Simulation summary

Crystal & Symmetry & Case & Theory & Density of states within about 0.4 eV of the Fermi level [states/eV per atom] \\
\hline
Ni$_{4}$Cu$_{3}$Al$_{7}$ & Amm2, No. 38 & Ge on the Al site (site 2 of 7), 7.14% Ge & r²SCAN & 0.274 \\
Cu$_{2}$InSn & Pmc2$_{1}$, No. 26 & - & vdW-DF-cx & 0.336 \\
Ru$_{3}$Rh & P6$_{3}$/mmc, No. 194 & - & r²SCAN & 0.887 \\
ordered Ba$_{0.5}$Sr$_{0.5}$MgSi & P4mm, No. 99 & neutral Mg antisite on the Ba site, 24-atom cell & r²SCAN & 0.122 \\